DFT results

When the etch step (*CH2)SiF3 + HCl(g) → *CH3 + SiClF3(g) (HCl breaking the last Si-C back bond) on α-cristobalite SiO₂(101) at a single-silanol coverage of 4.9 groups/nm² (1.63 nm² cell) is calculated with transition-state theory on HSE06-D3(BJ)//r2SCAN+rVV10 (remark: r2SCAN+rVV10 missed its lab check on barriers), the log10 of the forward rate per vacant site (s⁻¹) from the gas at a reactant partial pressure of 1 Torr and 25 °C is -27.0, the log10 of the forward rate per vacant site (s⁻¹) from the gas at a reactant partial pressure of 1 Torr and 250 °C is -14.5, the log10 of the forward rate per vacant site (s⁻¹) from the gas at a reactant partial pressure of 1 Torr and 600 °C is -7.8, the base-10 logarithm of the first-order rate constant in s⁻¹ for reaction of the adsorbed reactant at 25 °C is -24.5, the base-10 logarithm of the first-order rate constant in s⁻¹ for reaction of the adsorbed reactant at 250 °C is -9.0 and the base-10 logarithm of the first-order rate constant in s⁻¹ for reaction of the adsorbed reactant at 600 °C is -0.8.
We ran transition-state theory on r2SCAN+rVV10 on the etch step COF2(g) → COF (on 1 Al and 1 O) + F (on 1 Al), with the surface's Al-Al, Al-O and Al-O parted (COF2 breaking its C-F bond) on bare α-Al2O3(0001) (1.37 nm² cell) (remark: not checked against measurements; a higher saddle may lie on the way; a lower path may exist) and found that its log10 of the forward rate per vacant site (s⁻¹) from the gas at a reactant partial pressure of 1 Torr and 600 °C is 4.0, its base-10 logarithm of the first-order rate constant in s⁻¹ for reaction of the adsorbed reactant at 25 °C is 5.6, its base-10 logarithm of the first-order rate constant in s⁻¹ for reaction of the adsorbed reactant at 250 °C is 8.4 and its base-10 logarithm of the first-order rate constant in s⁻¹ for reaction of the adsorbed reactant at 600 °C is 10.0.
We ran transition-state theory on HSE06-D3(BJ)//r2SCAN+rVV10 on the etch step *AsH + HF(g) → F (on 1 Ga) + *AsH-H (HF splitting its H-F bond; once the site has reacted with 1 HF) on clean In₀.₅Ga₀.₅As(110) (1.46 nm² cell) (remark: not checked against measurements; a lower path may exist; the alloy is an ordered stand-in) and found that its log10 of the forward rate per vacant site (s⁻¹) from the gas at a reactant partial pressure of 1 Torr and 250 °C is -0.8, its log10 of the forward rate per vacant site (s⁻¹) from the gas at a reactant partial pressure of 1 Torr and 600 °C is 1.3, its base-10 logarithm of the first-order rate constant in s⁻¹ for reaction of the adsorbed reactant at 25 °C is -10.2, its base-10 logarithm of the first-order rate constant in s⁻¹ for reaction of the adsorbed reactant at 250 °C is 0.6 and its base-10 logarithm of the first-order rate constant in s⁻¹ for reaction of the adsorbed reactant at 600 °C is 6.4.
When the reaction GaCl(g) + NH2* → NH(GaHCl)* (insertion in a surface bond) at a surface Al atom on otherwise hydrogen-covered AlN(0001) surface (H on three top atoms in four, a neighbouring Al bears H, 1.00 nm² cell) is calculated with transition-state theory on ωB97M-V//r2SCAN+rVV10 (remark: not checked against measurements; a lower path may exist; the surface rearranged as it relaxed), the log10 of the rate in s⁻¹ per unoccupied site for gas-phase reactant at 1 Torr crossing the barrier at 1100 °C is -0.3, the log10 of the rate in s⁻¹ per unoccupied site for gas-phase reactant at 1 Torr crossing the barrier at 1350 °C is 0.1, the log10 of the rate in s⁻¹ per unoccupied site for gas-phase reactant at 1 Torr crossing the barrier at 1600 °C is 0.5, the log₁₀ of the first-order rate constant for reaction from the adsorbed state, in s⁻¹, at 1100 °C is 3.0, the log₁₀ of the first-order rate constant for reaction from the adsorbed state, in s⁻¹, at 1350 °C is 4.6 and the log₁₀ of the first-order rate constant for reaction from the adsorbed state, in s⁻¹, at 1600 °C is 5.7.
We ran transition-state theory on rev-vdW-DF2//r2SCAN+rVV10 on the reaction TiCl4 → TiCl3* + Cl* (dissociative adsorption) on uncovered Ag(111) surface (1.15 nm² cell) (remark: r2SCAN+rVV10 missed its lab check on barriers; a structure isn't fully relaxed) and found that its log10 of the rate in s⁻¹ per unoccupied site for gas-phase reactant at 1 Torr crossing the barrier at 100 °C is 1.1, its log10 of the rate in s⁻¹ per unoccupied site for gas-phase reactant at 1 Torr crossing the barrier at 200 °C is 1.2, its log10 of the rate in s⁻¹ per unoccupied site for gas-phase reactant at 1 Torr crossing the barrier at 300 °C is 1.4, its log10 of the rate in s⁻¹ per unoccupied site for gas-phase reactant at 1 Torr crossing the barrier at 400 °C is 1.5, its log₁₀ of the first-order rate constant for reaction from the adsorbed state, in s⁻¹, at 100 °C is 5.9 and its log₁₀ of the first-order rate constant for reaction from the adsorbed state, in s⁻¹, at 200 °C is 7.2.
We ran transition-state theory on r2SCAN+rVV10 on the etch step H2O2(g) → H2O (near the surface, with no covalent bond to it) + O (on a further Si), with the surface's Si-Si parted, and Si-H formed (the first reaction of H2O2 near the Si-Si back bond of (*Si)3Si(OH)) on Si(111), with one H on each top Si atom (1.15 nm² cell) (remark: this method missed its lab check on barriers; another bond may react more easily) and found that its log10 of the forward rate per vacant site (s⁻¹) from the gas at a reactant partial pressure of 1 Torr and 25 °C is -3.8, its log10 of the forward rate per vacant site (s⁻¹) from the gas at a reactant partial pressure of 1 Torr and 250 °C is -1.5, its log10 of the forward rate per vacant site (s⁻¹) from the gas at a reactant partial pressure of 1 Torr and 600 °C is 0.0, its base-10 logarithm of the first-order rate constant in s⁻¹ for reaction of the adsorbed reactant at 25 °C is 0.2, its base-10 logarithm of the first-order rate constant in s⁻¹ for reaction of the adsorbed reactant at 250 °C is 5.5 and its base-10 logarithm of the first-order rate constant in s⁻¹ for reaction of the adsorbed reactant at 600 °C is 8.3.
We ran transition-state theory on rev-vdW-DF2//r2SCAN+rVV10 on the ligand transfer F* + SiBr4 → Br* + SiFBr3, which hands Br to a top Sc atom (originally bonded to 5 F) on fivefold-coordinated site on ScF₃(100) (1.62 nm² cell) (remark: r2SCAN+rVV10 missed its lab check on barriers) and found that its base-10 logarithm of the forward rate per unoccupied site in s⁻¹, from the gas at 1 Torr, 150 °C is 2.5, its base-10 logarithm of the forward rate per unoccupied site in s⁻¹, from the gas at 1 Torr, 250 °C is 2.0, its base-10 logarithm of the forward rate per unoccupied site in s⁻¹, from the gas at 1 Torr, 350 °C is 1.7, its log10 of the first-order rate constant in s⁻¹ for reaction of the adsorbed reactant at 150 °C is 8.9, its log10 of the first-order rate constant in s⁻¹ for reaction of the adsorbed reactant at 250 °C is 9.5 and its log10 of the first-order rate constant in s⁻¹ for reaction of the adsorbed reactant at 350 °C is 9.9.
We ran transition-state theory on r2SCAN+rVV10 on the etch step (*Ge)2(*GeH)Ge(SH) + HBr(g) → (*Ge)2(*GeH)GeBr + H2S(g) (HBr replacing SH) on Ge(100)-(2×1), with one SH and one H on each dimer, and every SH on the same side of the row (at the Ge that starts bonded to S at 2.27, Ge at 2.45, Ge at 2.46 and Ge at 2.51 Å, whose 2.27 Å bond breaks, 1.28 nm² cell) (remark: this method missed its lab check on barriers) and found that its log10 of the forward rate per vacant site (s⁻¹) from the gas at a reactant partial pressure of 1 Torr and 25 °C is -3.3, its log10 of the forward rate per vacant site (s⁻¹) from the gas at a reactant partial pressure of 1 Torr and 250 °C is -1.0, its log10 of the forward rate per vacant site (s⁻¹) from the gas at a reactant partial pressure of 1 Torr and 600 °C is 0.3, its base-10 logarithm of the first-order rate constant in s⁻¹ for reaction of the adsorbed reactant at 25 °C is 0.6, its base-10 logarithm of the first-order rate constant in s⁻¹ for reaction of the adsorbed reactant at 250 °C is 5.7 and its base-10 logarithm of the first-order rate constant in s⁻¹ for reaction of the adsorbed reactant at 600 °C is 8.3.
When the ligand transfer F* + Zn(CH3)2 → CH3* + ZnF(CH3), which hands CH3 to a top In atom (originally bonded to 3 O and 3 F) on fluorine-terminated bixbyite-type In₂O₃(111) with a F surface density of 3.4 nm⁻² (1.78 nm² cell) is calculated with transition-state theory on r2SCAN+rVV10 (remark: this method missed its lab check on barriers; a higher saddle may lie on the way; the barrier may be largely the molecule's release from another site; the products lie above the transition state), the base-10 logarithm of the forward rate per unoccupied site in s⁻¹, from the gas at 1 Torr, 150 °C is -2.0, the base-10 logarithm of the forward rate per unoccupied site in s⁻¹, from the gas at 1 Torr, 250 °C is -1.4 and the base-10 logarithm of the forward rate per unoccupied site in s⁻¹, from the gas at 1 Torr, 350 °C is -1.0.
When the reaction AsH3(g) + Cl* → AsH2* + HCl(g) (exchange with a surface group; the two bonds swap partners) at a surface Sn atom next to Ge on Ge(001)-(2×1)-Cl surface (2.56 nm² cell) is calculated with transition-state theory on ωB97M-V//r2SCAN+rVV10 (remark: not checked against measurements), the log10 of the rate in s⁻¹ per unoccupied site for gas-phase reactant at 1 Torr crossing the barrier at 300 °C is -4.0, the log10 of the rate in s⁻¹ per unoccupied site for gas-phase reactant at 1 Torr crossing the barrier at 400 °C is -3.1, the log10 of the rate in s⁻¹ per unoccupied site for gas-phase reactant at 1 Torr crossing the barrier at 500 °C is -2.4, the log₁₀ of the first-order rate constant for reaction from the adsorbed state, in s⁻¹, at 300 °C is 4.4, the log₁₀ of the first-order rate constant for reaction from the adsorbed state, in s⁻¹, at 400 °C is 5.5 and the log₁₀ of the first-order rate constant for reaction from the adsorbed state, in s⁻¹, at 500 °C is 6.4.
When the etch step (*N)2SiF2 + HF(g) → (*N)SiF3 + *NH (HF breaking the Si-N back bond; once the site has reacted with 1 HF) on β-Si3N4(10-10) with 4.5 NH2 and 4.5 NH per nm² (1.32 nm² cell) is calculated with transition-state theory on rev-vdW-DF2//r2SCAN+rVV10 (remark: r2SCAN+rVV10 missed its lab check on barriers), the log10 of the forward rate per vacant site (s⁻¹) from the gas at a reactant partial pressure of 1 Torr and 250 °C is -6.2, the log10 of the forward rate per vacant site (s⁻¹) from the gas at a reactant partial pressure of 1 Torr and 600 °C is -2.8, the base-10 logarithm of the first-order rate constant in s⁻¹ for reaction of the adsorbed reactant at 25 °C is -17.2, the base-10 logarithm of the first-order rate constant in s⁻¹ for reaction of the adsorbed reactant at 250 °C is -4.6 and the base-10 logarithm of the first-order rate constant in s⁻¹ for reaction of the adsorbed reactant at 600 °C is 2.1.
When the reaction Si2H6(g) → SiH3* + SiH3* (dissociative adsorption; SiH3 goes to the In adatom and SiH3 to the In rest atom) at an adatom and the nearest rest atom (bare In and bare In) on clean InN(0001)-2×2 with In adatoms (1.30 nm² cell) is calculated with transition-state theory on r2SCAN+rVV10 (remark: this method missed its lab check on barriers; a lower path may exist; its electronic state is in doubt), the log10 of the rate in s⁻¹ per unoccupied site for gas-phase reactant at 1 Torr crossing the barrier at 400 °C is -0.7, the log10 of the rate in s⁻¹ per unoccupied site for gas-phase reactant at 1 Torr crossing the barrier at 550 °C is -0.1 and the log10 of the rate in s⁻¹ per unoccupied site for gas-phase reactant at 1 Torr crossing the barrier at 700 °C is 0.4.
We ran transition-state theory on r2SCAN+rVV10 on the ligand transfer F* + HBr → Br* + HF, which hands Br to a top Li atom (originally bonded to 5 F) on LiF(100) facet (1.18 nm² cell) (remark: this method missed its lab check on barriers; a lower path may exist; the saddle may be that of another motion) and found that its base-10 logarithm of the forward rate per unoccupied site in s⁻¹, from the gas at 1 Torr, 150 °C is -3.7, its base-10 logarithm of the forward rate per unoccupied site in s⁻¹, from the gas at 1 Torr, 250 °C is -2.4, its base-10 logarithm of the forward rate per unoccupied site in s⁻¹, from the gas at 1 Torr, 350 °C is -1.6, its log10 of the first-order rate constant in s⁻¹ for reaction of the adsorbed reactant at 150 °C is 2.8, its log10 of the first-order rate constant in s⁻¹ for reaction of the adsorbed reactant at 250 °C is 4.7 and its log10 of the first-order rate constant in s⁻¹ for reaction of the adsorbed reactant at 350 °C is 6.0.
When the reaction H2(g) + Cl* → H* + HCl(g) (exchange with a surface group; the molecule's H atom bonds to the surface group's Cl atom, and the rest of the molecule stays on the surface) at a surface In atom on otherwise clean InAs(110) (a neighbouring As bears H, 1.57 nm² cell) is calculated with transition-state theory on HSE06-D3(BJ)//r2SCAN+rVV10 (remark: not checked against measurements; a lower path may exist), the log10 of the rate in s⁻¹ per unoccupied site for gas-phase reactant at 1 Torr crossing the barrier at 400 °C is -7.9, the log10 of the rate in s⁻¹ per unoccupied site for gas-phase reactant at 1 Torr crossing the barrier at 550 °C is -5.7 and the log10 of the rate in s⁻¹ per unoccupied site for gas-phase reactant at 1 Torr crossing the barrier at 700 °C is -4.2.
We ran transition-state theory on r2SCAN+rVV10 on the reaction Al(CH3)3(g) + H* → Al(CH3)2* + CH4(g) (exchange with a surface group; the two bonds swap partners) at a surface Si atom on 4H-SiC(112̄0) with hydrogen surface termination (1.07 nm² cell) (remark: not checked against measurements) and found that its log10 of the gas-surface reaction rate per available site (s⁻¹) at a reactant partial pressure of 1 Torr and 1100 °C is -2.8, its log10 of the gas-surface reaction rate per available site (s⁻¹) at a reactant partial pressure of 1 Torr and 1350 °C is -2.1, its log10 of the gas-surface reaction rate per available site (s⁻¹) at a reactant partial pressure of 1 Torr and 1600 °C is -1.6, its log10 of the first-order rate constant in s⁻¹ for barrier crossing from the adsorbed state at 1100 °C is 6.4, its log10 of the first-order rate constant in s⁻¹ for barrier crossing from the adsorbed state at 1350 °C is 7.3 and its log10 of the first-order rate constant in s⁻¹ for barrier crossing from the adsorbed state at 1600 °C is 8.0.
When the reaction AsH3(g) + Cl* → AsH2* + HCl(g) (exchange with a surface group; the molecule's H atom bonds to the surface group's Cl atom, and the rest of the molecule stays on the surface) at a surface Ga atom at the trench's edge on otherwise clean GaAs(001)-β2(2×4) (a neighbouring As bears H, 2.55 nm² cell) is calculated with transition-state theory on HSE06-D3(BJ)//r2SCAN+rVV10 (remark: not checked against measurements), the log10 of the rate in s⁻¹ per unoccupied site for gas-phase reactant at 1 Torr crossing the barrier at 400 °C is -4.8, the log10 of the rate in s⁻¹ per unoccupied site for gas-phase reactant at 1 Torr crossing the barrier at 550 °C is -3.3, the log10 of the rate in s⁻¹ per unoccupied site for gas-phase reactant at 1 Torr crossing the barrier at 700 °C is -2.2, the log₁₀ of the first-order rate constant for reaction from the adsorbed state, in s⁻¹, at 400 °C is -0.9, the log₁₀ of the first-order rate constant for reaction from the adsorbed state, in s⁻¹, at 550 °C is 1.7 and the log₁₀ of the first-order rate constant for reaction from the adsorbed state, in s⁻¹, at 700 °C is 3.4.
When the etch step H2O2(g) → H2O (near the surface, with no covalent bond to it) + O (on a further Ge and its neighbour Ge), with the surface's Ge-Ge and Ge-Ge parted (the first reaction of H2O2 near the Ge-Ge back bond of (*Ge)(*Si)(*SiH)GeH) on Si0.5Ge0.5(100)-(2×1), with one H on each dimer atom (near the site: one Ge that starts bonded to Si at 2.38, Ge at 2.44, Ge at 2.44 and Ge at 2.46 Å, 1.22 nm² cell) is calculated with transition-state theory on HSE06-D3(BJ)//r2SCAN+rVV10 (remark: r2SCAN+rVV10 missed its lab check on barriers; another bond may react more easily; one random arrangement of the alloy), the log10 of the forward rate per vacant site (s⁻¹) from the gas at a reactant partial pressure of 1 Torr and 25 °C is -12.4, the log10 of the forward rate per vacant site (s⁻¹) from the gas at a reactant partial pressure of 1 Torr and 250 °C is -5.7, the log10 of the forward rate per vacant site (s⁻¹) from the gas at a reactant partial pressure of 1 Torr and 600 °C is -1.9, the base-10 logarithm of the first-order rate constant in s⁻¹ for reaction of the adsorbed reactant at 25 °C is -6.8, the base-10 logarithm of the first-order rate constant in s⁻¹ for reaction of the adsorbed reactant at 250 °C is 1.3 and the base-10 logarithm of the first-order rate constant in s⁻¹ for reaction of the adsorbed reactant at 600 °C is 5.6.
We ran transition-state theory on rev-vdW-DF2//r2SCAN+rVV10 on the reaction SiH2Cl2(g) → SiHCl2* + H* (dissociative adsorption; SiHCl2 goes to the Ge atom and H to the Ga atom) at the two atoms of one dimer (bare Ge and bare Ga) on adsorbate-free Ge(001)-(2×1) (2.56 nm² cell) (remark: r2SCAN+rVV10 missed its lab check on barriers; a lower path may exist) and found that its log10 of the rate in s⁻¹ per unoccupied site for gas-phase reactant at 1 Torr crossing the barrier at 300 °C is -2.1, its log10 of the rate in s⁻¹ per unoccupied site for gas-phase reactant at 1 Torr crossing the barrier at 400 °C is -1.6, its log10 of the rate in s⁻¹ per unoccupied site for gas-phase reactant at 1 Torr crossing the barrier at 500 °C is -1.2, its log₁₀ of the first-order rate constant for reaction from the adsorbed state, in s⁻¹, at 300 °C is 5.2, its log₁₀ of the first-order rate constant for reaction from the adsorbed state, in s⁻¹, at 400 °C is 6.2 and its log₁₀ of the first-order rate constant for reaction from the adsorbed state, in s⁻¹, at 500 °C is 7.0.
When the reaction AsH3(g) → AsH2* + H* (dissociative adsorption; AsH2 goes to the B atom and H to the Ge atom) at the two atoms of one dimer (bare Ge and bare B) on adsorbate-free Ge(001)-(2×1) (2.56 nm² cell) is calculated with transition-state theory on RPBE//r2SCAN+rVV10 (remark: r2SCAN+rVV10 missed its lab check on barriers), the log10 of the rate in s⁻¹ per unoccupied site for gas-phase reactant at 1 Torr crossing the barrier at 300 °C is -0.7, the log10 of the rate in s⁻¹ per unoccupied site for gas-phase reactant at 1 Torr crossing the barrier at 400 °C is -0.2, the log10 of the rate in s⁻¹ per unoccupied site for gas-phase reactant at 1 Torr crossing the barrier at 500 °C is 0.1, the log₁₀ of the first-order rate constant for reaction from the adsorbed state, in s⁻¹, at 300 °C is 8.6 and the log₁₀ of the first-order rate constant for reaction from the adsorbed state, in s⁻¹, at 400 °C is 9.2.
We ran transition-state theory on ωB97M-V//r2SCAN+rVV10 on the reaction O-La(C5H5)2* + H2O → O-La(C5H5)(OH)* + CpH (co-reactant's ligand exchange; following O-H* + LaCp3 → O-La(C5H5)2* + CpH; the grafted La is bonded to one O and two OH of the surface) on hydroxylated hexagonal La₂O₃(0001) surface with 10.0 OH/nm² (1.20 nm² cell) (remark: r2SCAN+rVV10 missed its lab check on barriers; the barrier may be largely the molecule's release from another site; the products lie above the transition state; the reference surface relaxed to a lower form; the surface rearranged as it relaxed) and found that its log10 of the rate in s⁻¹ per unoccupied site for gas-phase reactant at 1 Torr crossing the barrier at 200 °C is 1.2, its log10 of the rate in s⁻¹ per unoccupied site for gas-phase reactant at 1 Torr crossing the barrier at 300 °C is 1.4, its log10 of the rate in s⁻¹ per unoccupied site for gas-phase reactant at 1 Torr crossing the barrier at 400 °C is 1.6, its log₁₀ of the first-order rate constant for reaction from the adsorbed state, in s⁻¹, at 100 °C is 0.2, its log₁₀ of the first-order rate constant for reaction from the adsorbed state, in s⁻¹, at 200 °C is 3.0 and its log₁₀ of the first-order rate constant for reaction from the adsorbed state, in s⁻¹, at 300 °C is 4.8.
We ran transition-state theory on RPBE//r2SCAN+rVV10 on the reaction H2O → OH* + H* (dissociative adsorption) on bare TiN(100) (1.16 nm² cell) (remark: r2SCAN+rVV10 missed its lab check on barriers; its electronic state is in doubt) and found that its log10 of the rate in s⁻¹ per unoccupied site for gas-phase reactant at 1 Torr crossing the barrier at 200 °C is -0.3, its log10 of the rate in s⁻¹ per unoccupied site for gas-phase reactant at 1 Torr crossing the barrier at 300 °C is 0.2 and its log10 of the rate in s⁻¹ per unoccupied site for gas-phase reactant at 1 Torr crossing the barrier at 400 °C is 0.5.
We ran transition-state theory on rev-vdW-DF2//r2SCAN+rVV10 on the etch step CH3F(g) → CH3 (on 1 Au) + F (on 2 Au) (CH3F breaking its C-F bond) on Au (111) surface, no adsorbates (1.16 nm² cell) (remark: not checked against measurements; a structure isn't fully relaxed) and found that its base-10 logarithm of the forward rate per unoccupied site in s⁻¹, from the gas at 1 Torr, 25 °C is -28.6, its base-10 logarithm of the forward rate per unoccupied site in s⁻¹, from the gas at 1 Torr, 250 °C is -14.7, its base-10 logarithm of the forward rate per unoccupied site in s⁻¹, from the gas at 1 Torr, 600 °C is -7.0, its log10 of the first-order rate constant in s⁻¹ for reaction of the adsorbed reactant at 25 °C is -21.7 and its log10 of the first-order rate constant in s⁻¹ for reaction of the adsorbed reactant at 250 °C is -7.1.
We ran transition-state theory on rev-vdW-DF2//r2SCAN+rVV10 on the reaction O-Ga(NMe2)2* + H2O → O-Ga(NMe2)(OH)* + HNMe2 (co-reactant's ligand exchange; following O-H* + Ga(NMe2)3 → O-Ga(NMe2)2* + HNMe2; the grafted Ga is bonded to one O and one OH of the surface) on hydroxylated wurtzite ZnO(0001) surface with a bridging OH density of 5.6 nm⁻² (1.08 nm² cell) (remark: r2SCAN+rVV10 missed its lab check on barriers; a higher saddle may lie on the way; a lower path may exist; the barrier may be largely the molecule's release from another site; the polar slab has an unscreened field) and found that its log10 of the rate in s⁻¹ per unoccupied site for gas-phase reactant at 1 Torr crossing the barrier at 300 °C is 2.4, its log10 of the rate in s⁻¹ per unoccupied site for gas-phase reactant at 1 Torr crossing the barrier at 400 °C is 2.4, its log₁₀ of the first-order rate constant for reaction from the adsorbed state, in s⁻¹, at 100 °C is -1.1, its log₁₀ of the first-order rate constant for reaction from the adsorbed state, in s⁻¹, at 200 °C is 2.0, its log₁₀ of the first-order rate constant for reaction from the adsorbed state, in s⁻¹, at 300 °C is 4.0 and its log₁₀ of the first-order rate constant for reaction from the adsorbed state, in s⁻¹, at 400 °C is 5.4.
When the reaction SiH2Cl2(g) + H* → SiH2Cl* + HCl(g) (exchange with a surface group; the molecule's Cl atom bonds to the surface group's H atom, and the rest of the molecule stays on the surface) at a surface Ga atom on H/GaN(0001) (H on three top atoms in four, 1.05 nm² cell) is calculated with transition-state theory on RPBE//r2SCAN+rVV10 (remark: not checked against measurements), the log10 of the rate in s⁻¹ per unoccupied site for gas-phase reactant at 1 Torr crossing the barrier at 700 °C is -4.8, the log10 of the rate in s⁻¹ per unoccupied site for gas-phase reactant at 1 Torr crossing the barrier at 900 °C is -3.6 and the log10 of the rate in s⁻¹ per unoccupied site for gas-phase reactant at 1 Torr crossing the barrier at 1100 °C is -2.7.